Calculated properties

According to r2SCAN+rVV10, P4/mbm V3B2(110) on Im-3m W(111) has a work of separation of 5.09 J/m², a shortest distance across of 1.93 Å and a contact potential of 1.03 eV.
According to r2SCAN+rVV10, a film of BiOF(001) on Li2CN2(101) has a work of separation of 0.501 J/m², a shortest distance across of 1.86 Å and an interface dipole of 0.147 eV.
According to r2SCAN+rVV10, a film of ZrSe2(0001) on GeSe(100) has a work of separation of 0.323 J/m², a shortest distance across of 3.25 Å and an interface dipole of 0.398 eV.
At the r2SCAN+rVV10 level, a film of WN(0001) on CoSi2(111), fit 2 shows a work of separation of 4.88 J/m², a shortest distance across of 2.38 Å and a contact potential of 0.0293 eV.
At the r2SCAN+rVV10 level, P63/mmc V2AlC(0001) on Pm-3m BaSnO3(100) (remark: this method failed a lab check: work of separation) shows a work of separation of 3.44 J/m².
According to r2SCAN+rVV10, a film of NbB(010) on Ca2SnO4(101) (remark: this method failed a lab check: work of separation) has a work of separation of 2.00 J/m².
At the r2SCAN+rVV10 level, a film of NaAlF4(010) on Ge(111) shows a work of separation of 0.199 J/m², a shortest distance across of 3.02 Å and an interface dipole of -0.0719 eV.
According to r2SCAN+rVV10, a film of ThO2(111) on CaS(100) has a work of separation of 0.531 J/m², a shortest distance across of 2.53 Å and an interface dipole of -0.0931 eV.
According to r2SCAN+rVV10, a film of Li2O(111) on ZnF2(101) has a work of separation of 0.813 J/m², a shortest distance across of 1.86 Å and an interface dipole of -2.06 eV.
According to r2SCAN+rVV10, a film of cubic HfO2(110) on ThS2(011) has a work of separation of 2.03 J/m², a shortest distance across of 2.29 Å and an interface dipole of -1.53 eV.
According to r2SCAN+rVV10, a film of SiGe(110) on ZnV2O6(001) has a work of separation of 0.989 J/m², a shortest distance across of 1.70 Å and an interface dipole of 0.293 eV.
According to r2SCAN+rVV10, a film of Y3Ge4(001) on NbTe2(20-1) has a work of separation of 1.10 J/m², a shortest distance across of 3.05 Å and a contact potential of -2.14 eV.
According to r2SCAN+rVV10, the Ta2AgF12 homobilayer has a work of separation of 0.264 J/m², a shear stiffness of 20.9 GPa/nm and a gap between the layers' outermost nuclei of 0.784 Å.
At the r2SCAN+rVV10 level, a film of α-W(110) on Ni3Ge(110), fit 2 shows a work of separation of 5.64 J/m², a shortest distance across of 2.45 Å and a contact potential of 0.768 eV.
At the r2SCAN+rVV10 level, I4/mmm WSi2(001) on Fm-3m LiF(100) (remark: this method failed a lab check: work of separation) shows a work of separation of 0.369 J/m².
At the r2SCAN+rVV10 level, Zn(0001)/MgWO4(−111) (remark: this method failed a lab check: a work of adhesion's change between two substrates) shows a work of separation of 0.400 J/m², a work of adhesion (at most twice the metal's surface energy) of 0.395 J/m² and a contact angle of 108 degrees.